DFT results

DFT (r2SCAN) run on Zr4PdPt3Ge4 (Pm) finished: crystallographic density Dx = 10.88 g/cm^3, average nearest-neighbour interatomic distance = 2.619 Å, lattice parameter along the a axis = 6.697 Å, b lattice parameter = 3.982 Å, lattice parameter c = 7.705 Å, lattice angle β of the conventional cell = 90.17 degrees
DFT-PBEsol run on MnNiZn₆ (P4/mmm) finished: average DOS within approximately ±0.4 eV of the Fermi level = 0.393 states/eV per atom, spin polarization ratio near the Fermi energy = -9.83 %, largest on-site spin moment = 2.865 μB